Simulation summary

We ran rev-vdW-DF2 on the (01-12) facet of BiAs (bismuth arsenide) [R3m] and found that its surface energy is 0.45 J/m².